{"formula": "α-ZrSi", "sg": "Pnma", "case": "-2.4% biaxial strain in the (001) plane, other dimensions held", "xc": "PET-MAD-S 1.6 (machine-learned potential)", "strain energy per atom [meV per atom]": 21.08, "mean in-plane stress (negative in compression) [GPa]": -8.432}
{"formula": "VNb₂KO₈", "sg": "Pmmn", "xc": "PBE+U", "cell volume per atom [Å^3/atom]": 15.7}
{"formula": "Ge₅S₄Se₆", "sg": "P3̄m1", "case": "+1.2% biaxial strain in the (0001) plane", "xc": "rev-vdW-DF2", "cell volume per atom [Å^3/atom]": 21.9}
{"formula": "HgCd₂MgSe₄", "sg": "Pmm2", "xc": "DFT-PBE", "enthalpy of formation [eV per atom]": -0.67}
{"formula": "TiWO₄", "sg": "Cmmm", "case": "-0.5% biaxial strain in the (100) plane", "xc": "DFT-PBEsol", "near-Fermi-level density of states (DOS, window half-width ≈ 0.2 eV) [states/eV per atom]": 0.579, "strain energy per atom [meV per atom]": 0.996, "mean in-plane stress (negative in compression) [GPa]": -3.021}
{"formula": "Nb₇TaN₈", "sg": "P2/m", "xc": "DFT-PBEsol", "enthalpy of formation [eV per atom]": -1.20}
{"formula": "Al₄PAs₃", "sg": "P4̄3m", "xc": "GFN1-xTB (tight binding)", "G_VRH [GPa]": 30.48, "Young's modulus (Voigt–Reuss–Hill average) [GPa]": 79.74, "single-crystal elastic constant C11 [GPa]": 95.45, "single-crystal elastic constant C12 [GPa]": 56.21, "single-crystal elastic constant C44 [GPa]": 40.95, "isotropic Poisson ratio (VRH)": 0.308}
{"formula": "InAl7N8", "sg": "P4/mmm", "xc": "PBE+D3(BJ)", "calculated band gap [eV]": 2.35}
{"formula": "Co₃NbLi₄O₈", "sg": "R3̄m", "xc": "DFT-PBEsol", "magnetic moment per atom [Bohr magnetons per atom]": 0.62}
{"formula": "Nb₄TaN₅", "sg": "Cm", "case": "+1.5% biaxial strain in the (001) plane", "xc": "DFT-r2SCAN", "cell length a [Å]": 12.79, "unit cell dimension b [Å]": 2.995, "unit cell dimension c [Å]": 5.814, "calculated density [g/cm³]": 9.327, "mean nearest-neighbour distance [Å]": 2.216, "shortest Nb–X distance (X in the first shell) [Å]": 2.214}
{"formula": "BiLiO₃", "sg": "R3̄c", "xc": "WC", "remark": "doubtful", "hole conductivity effective mass (directional harmonic mean) [m0]": 2.663}
{"formula": "Al₂In₃P₂As₃", "sg": "R3m", "case": "on the lattice of In3Ga2P2As3", "xc": "DFT-PBEsol", "electron effective mass [m0]": 0.06}